According to HSE, an O vacancy holding one H (charge 0; as H on metal; the missing O was bonded to 2 Ga and 1 Zn; nearest metals Ga at 1.7 Å, Ga at 2.1 Å, Zn at 2.2 Å, Ga at 3.1 Å and Ga at 3.3 Å) in a-GaZnO (Ga:Zn = 2:1) (remark: not checked against measurements; a learned potential made the glass; it may ionize in a larger cell) has an energy relative to the average of the states with one more and one fewer electron (positive means this form is never stable) of 0.54 eV.
At the B3LYP-D4/C-PCM with no outer waters level, [WO(OH)2(H2O)3]²⁺(aq) (distorted octahedral, S = 0) shows a distance from the most positive H to its bonded O atom of 0.976 angstrom, a ZPVE of 276.8 kJ mol⁻¹ and a coordination number of W of 6.
At the r²SCAN level, an O atom (neighbours Zn at 1.94 Å (which has 4 O), Zn at 1.97 Å (4 O), In at 2.16 Å (4 O), In at 2.16 Å (5 O); 2.74 Å from the defect) at an O vacancy holding two H (charge 0; as two H on metals; the missing O was bonded to 1 In, 1 Ga and 1 Zn; nearest metals Ga at 1.9 Å, Zn at 2.3 Å, In at 2.5 Å, Ga at 2.8 Å and Ga at 3.1 Å) in InGaZnO4 with an amorphous structure (remark: such values missed their lab check; a learned potential made the glass; includes a lasting rearrangement of the glass) shows a C_Q (e²qQ/h) of ¹⁷O of 1.75 MHz and a η (EFG) of 0.66.
According to r²SCAN+rVV10, one Pt atom on free-standing monolayer 1T-SnS2 with one S vacancy in the upper face (remark: not checked against measurements) has a through-sheet diffusion barrier from the deepest site of 2.17 eV.
According to r²SCAN, S at the coherent interface of Ir(111) with Ru(0001) (one solute atom per 0.77 nm², matched at 1:1 surface cells, rotated by 0°, Ru strained by 0.5% and 0.5%) (remark: not checked against measurements; an idealized interface, with no sites tried inside the Ru; the conductor would break within itself first) has a surface segregation energy E_seg^surf relative to substitution in bulk Ir, solute on the Ir fracture surface (negative if bound) of -5.02 eV.
According to r²SCAN+rVV10//rev-vdW-DF2, the reaction chain-C6* → CCCC* + C2* on Si-terminated tetragonal WSi2(112) (chain-C6: a chain of bare carbon atoms) (remark: the same calculation in rev-vdW-DF2 missed its lab check) has an intrinsic activation energy of the surface step, from the adsorbed reactant of 2.48 eV.
At the rev-vdW-DF2//r²SCAN+rVV10 level, In(NMe2)3 adsorbed on hydroxylated wurtzite ZnO(10-10), with 3.0 terminal OH, 3.0 bridging OH and 3.0 H2O per nm² (coverage 0.75 per nm², reacted: InC6H20N3O (with H2O from the surface, on O and Zn)) (remark: not checked against measurements; counts from the monomer, though the vapour can be largely dimers; other products may be lower) shows a reactive adsorption energy from the gas (negative if exothermic) of -2.13 eV.
At the GGA-PBEsol level, TiO2:Gd (rutile, 2 Gd_Ti + 1 V_O in 8 f.u.) (clamped single-domain crystal at 0 K, lowest-energy atomic arrangement found, optimized at zero stress, space group Imm2, referred to ideal rutile axes a ≤ b) (remark: the same calculation in r2SCAN+rVV10 missed its lab check; its symmetry isn't settled; undoped rutile TiO2 comes out much too soft) shows an average total (electronic + ionic) dielectric constant of 38.8, an ε_s along a of 31.8, a static dielectric tensor component ε_bb of 31.8 and a c-axis static dielectric constant of 52.9.
At the HSE level, the palladium indium selenide Pd5InSe in P4/mmm (cell and coordinates from the r²SCAN meta-GGA) shows an average carrier speed at the Fermi level of 5.34 ×10⁵ m/s.
According to r²SCAN+rVV10, a surface W atom (bonded to 10 W, and to Cl and Ti of the adsorbate; level with the adsorbate-free surface's top heavy atom; one of 4 alike) beside reacted TiCl4 (split into Cl2Ti (on W) and 2 × Cl (on W)) on W(110) (clean surface) (coverage = 0.88/nm2) (remark: other products may be lower) has a shortest W–W bond length of 2.70 angstrom, a longest W–W bond of 3.20 angstrom, a length of the W-Cl bond to the adsorbed species of 2.61 angstrom and a length of the W-Ti bond to the adsorbed species of 2.63 angstrom.
According to r²SCAN + a Boltzmann size-effect model, Ni3Sn in P63/mmc ((11-20) top surface, current along [0001], single crystal with fully diffuse surfaces) (remark: not checked against measurements; its bulk resistivity comes from a calculation that missed its lab check) has a resistivity at 295 K for a film thickness of 5 nm of 12.7 micro-ohm cm, a resistivity at 295 K for a film thickness of 10 nm of 9.86 micro-ohm cm and a resistivity at 295 K for a film thickness of 20 nm of 8.31 micro-ohm cm.
According to r²SCAN, the C_Si–H_i complex in 4H-silicon carbide in P63mc (4H polytype, charge +1, Cs symmetry, local vibrational mode: the highest of 6, mainly a stretch of C-H) has a proportion of the vibrational mode's kinetic energy localised on the hydrogen of the defect of 0.93, a kinetic energy fraction of the mode localized on a C neighbor at 1.09 Å from the defect H of 0.07 and an inclination to the c axis of the motion of the hydrogen atom in the defect of 71 deg.
At the transition-state theory on rev-vdW-DF2//r²SCAN+rVV10 level, the reaction NMe3 → C3H8N* + H* (by C-H scission, on the surface's metal atoms; NMe3 = trimethylamine) on bare TiN(100) slab (at a gas pressure of 10 Pa, in a 1.16 nm² simulation cell) (remark: this method missed its lab check on sticking probabilities; assumes that the H is carried off) shows a base-10 logarithm of the per-site net rate in s⁻¹ at 150 °C, assuming no competing reactions of -10.2, a base-10 logarithm of the per-site net rate in s⁻¹ at 250 °C, assuming no competing reactions of -8.3, a base-10 logarithm of the per-site net rate in s⁻¹ at 350 °C, assuming no competing reactions of -7.0 and a base-10 logarithm of the per-site net rate in s⁻¹ at 450 °C, assuming no competing reactions of -6.0.
At the ωB97X-D3(BJ) level, gaseous i-C3F7CN (name: heptafluoroisobutyronitrile) shows a zero-point vibrational energy (ZPVE) of 1.313 eV.
At the r²SCAN level, a single interstitial Cd atom in a-SiO2 (ensemble mean over amorphous models, lowest-energy site in each) (remark: not checked against measurements; a learned potential made the glass) shows a charge-state transition level (2+/+) referenced to the VBM of 1.89 eV and a charge-state transition level (+/0) referenced to the VBM of 2.46 eV.
According to scalar-relativistic PBE0, a pair of neutral Li and B atoms in vacuum (lowest state found, E(AB) − E(A) − E(B)) (remark: not checked against measurements) has a pair potential V(r) at r = 0.6 Å of 35.49 eV, a pair potential V(r) at r = 0.7 Å of 22.93 eV, a pair potential V(r) at r = 0.8 Å of 15.76 eV, a pair potential V(r) at r = 0.9 Å of 11.18 eV, a pair potential V(r) at r = 1 Å of 7.903 eV and a pair potential V(r) at r = 1.1 Å of 5.406 eV.
At the r²SCAN+rVV10 level, the etch step (*CH2)(*O)2SiF + CH3F(g) → (*O)2SiF2 + *CH2(CH3) (CH3F breaking the Si-C back bond; CH2 in place of one of the site's O neighbours) on α-cristobalite SiO2(101) with 4.9 ≡Si-OH per nm² (one OH per surface Si bearing it) (1.63 nm² surface cell) (remark: the product probably lies well above its usual form) shows a ZPVE correction to ΔE_rxn (product relative to separated reactants) of 0.11 eV.
At the transition-state theory on PBE0-D3(BJ) level, the gas-phase reaction Zr(OtBu)4 + NH3 → Zr(NH2)(OtBu)3 + tBuOH (remark: not checked against measurements; the saddle lies below the separated products; the barrier from the reactants' complex may be much higher) shows a log10 of the pseudo-first-order rate coefficient (s⁻¹) at 200 °C under 100 Pa of the co-reactant of -4.0, a log10 of the pseudo-first-order rate coefficient (s⁻¹) at 300 °C under 100 Pa of the co-reactant of -3.3 and a log10 of the pseudo-first-order rate coefficient (s⁻¹) at 400 °C under 100 Pa of the co-reactant of -2.8.
According to scalar-relativistic LDA, a pair of neutral Ga and Sr atoms in vacuum (lowest state found, E(AB) − E(A) − E(B)) (remark: not checked against measurements) has a pair potential V(r) at r = 0.6 Å of 1052.2 eV, a pair potential V(r) at r = 0.7 Å of 580.3 eV, a pair potential V(r) at r = 0.8 Å of 339.7 eV, a pair potential V(r) at r = 0.9 Å of 210.8 eV, a pair potential V(r) at r = 1 Å of 136.4 eV and a pair potential V(r) at r = 1.1 Å of 90.39 eV.
According to PBEsol (partly with r²SCAN force constants) + T-matrix and Boltzmann transport, Bi_Ga in wurtzite gallium nitride in P63mc (neutral point defects, number density 1·10²⁰ cm⁻³) (remark: the same calculation in r2SCAN missed its lab check) has an average phonon-defect relaxation rate 1/τ at 1 THz, force-constant change only of 0.34 ns⁻¹, an average phonon-defect relaxation rate 1/τ at 1.5 THz, force-constant change only of 2.1 ns⁻¹, an average phonon-defect relaxation rate 1/τ at 2 THz, force-constant change only of 10 ns⁻¹, an average phonon-defect relaxation rate 1/τ at 3 THz, force-constant change only of 160 ns⁻¹, an average phonon-defect relaxation rate 1/τ at 4 THz, force-constant change only of 73 ns⁻¹ and an average phonon-defect relaxation rate 1/τ at 6 THz, force-constant change only of 31 ns⁻¹.
At the PBE0-D3(BJ)//ωB97X-D3(BJ) level, the gas-phase dissociative electron attachment e⁻ + MoCp(allyl)(CO)2 → MoCp(allyl)(CO)⁻ + CO (remark: not checked against measurements) shows a thermochemical reaction threshold ΔE(0 K) of 0.95 eV.
At the r²SCAN+rVV10 level, BBr3 on an otherwise clean Cu(111) surface (intact molecule, surface coverage 1.14 nm^-2) (remark: at best metastable, as a reacted form is lower in r2SCAN+rVV10) shows a minimum Br-Cu distance between adsorbate Br and surface Cu of 2.55 angstrom, a minimum B-Cu distance between adsorbate B and surface Cu of 2.24 angstrom and a largest change in B–Br bond distance upon adsorption of 0.181 angstrom.
According to HSE, interstitial Fe in monoclinic HfO2 in P21/c (charge 0, spin 1, about C1 symmetry) has a N↑ − N↓ summed over all Fe atoms of 2.58 electrons, a N↑ − N↓ summed over all Hf atoms of -0.49 electrons and a N↑ − N↓ summed over all O atoms of -0.09 electrons.
At the r²SCAN-D4//ωB97X-D3(BJ) level, the homogeneous gas-phase protolytic reaction between Rh(CH2CHCH2)(CO)2 and HI producing RhI(CO)2 and CH3CHCH2 (remark: the same calculation in ωB97M-V missed its lab check on activation energies) shows a H(TS) − ΣH(isolated starting reactants) at 298 K for step 1 of 2 on the singlet path of 2.6 kJ mol⁻¹.
According to r²SCAN+rVV10, hexafluorobutadiene adsorbed on amorphous Al2O3 with 7.2 F per nm² (coverage 0.90 per nm², intact) (remark: one small patch, and a learned potential made the glass; the surface is metastable, as it has a lower form) has a minimum F-Al distance between adsorbate F and surface Al of 2.03 angstrom, a largest change in C–F bond distance upon adsorption of 0.063 angstrom and a largest change in C-C bond length on adsorption of -0.013 angstrom.
At the r²SCAN+rVV10 level, wurtzite Al0.75Sc0.25N doped with Hf (12.5% of cation sites), charge-compensated by cation vacancies (4.17% of cation sites) (0 GPa, one Al28Sc12Hf6N48 quasirandom supercell, spatially uniform +P to −P switching through P6_3/mmc) (remark: not checked against measurements) shows an energy barrier to polarisation reversal, ΔE_b of 69.8 meV per formula unit, a total energy change on polarization reversal with the dopant configuration frozen of 27.6 meV per formula unit and a ½ΔP on switching, c-axis component of 89.7 μC/cm2.
According to transition-state theory with Eckart tunneling on ωB97M-V//ωB97X-D3(BJ), the gas-phase reaction CH3CH2SH + SiCl(OSiH3)3 → HCl + Si(OSiH3)3(SCH2CH3) (second reactant: a molecular model of a chloride; surface modeled: silica) (remark: not checked against measurements) has a log10 of the fraction of collisions leading to reaction at 100 °C (high-pressure limit) of -23.0, a log10 of the fraction of collisions leading to reaction at 200 °C (high-pressure limit) of -19.8, a log10 of the fraction of collisions leading to reaction at 300 °C (high-pressure limit) of -17.7 and a log10 of the fraction of collisions leading to reaction at 400 °C (high-pressure limit) of -16.1.
According to PBE0-D3(BJ)//ωB97X-D3(BJ), the loss of OH from MoO2Cl(OH) to give MoO2Cl in the gas phase (remark: not checked against measurements) has a BDE(0 K) of 4.51 eV.
At the ωB97M-V//ωB97X-D3(BJ) level, the gas-phase dissociative electron attachment e⁻ + MoO2Me → MoO2⁻ + CH3 (remark: not checked against measurements) shows a thermochemical reaction threshold ΔE(0 K) of 0.91 eV.
According to a collision-limit estimate on ωB97M(2)//PBE0-D3(BJ), the gas-phase reaction InMe2(iPr) → InMe2 + iPr (remark: not checked against measurements) has an upper-limit estimate of log10(k_∞ / s⁻¹) at T = 200 °C of -6.5, an upper-limit estimate of log10(k_∞ / s⁻¹) at T = 300 °C of -2.0 and an upper-limit estimate of log10(k_∞ / s⁻¹) at T = 400 °C of 1.1.
At the GGA-PBEsol level, a single adsorbed Mo atom on Mo(110) surface-alloyed with Zn to 25% of the top layer (remark: not checked against measurements; the added element's arrangement is assumed) shows a surface migration energy by the hopping mechanism, easiest direction of 1.439 eV and an E_exch, barrier for swapping with a top-layer atom of 1.078 eV.
According to one-shot HSE06 on r²SCAN+rVV10 orbitals and geometries, a substrate-free ZrO2 film with a thickness of 8 cation layers, cut parallel to the (110) plane of the polar Pca21 crystal (polarization along c, H2O adsorbed on both sides, 5 per side per 37 Å² surface cell) (remark: the same calculation in r2SCAN+rVV10 missed its lab check) has a surface energy per unit area (mean of both faces, relative to the crystal and free H2O at 0 K) of -0.7 J/m^2 and a [E(slab + n H2O) − E(bare slab) − n E(H2O)]/n of -1.029 eV.